Simulation summary

HSE06@PBE predicts that Cs2AgSbCl6 double perovskite (Fm-3m) has a calculated lowest direct bandgap of 3.310 eV.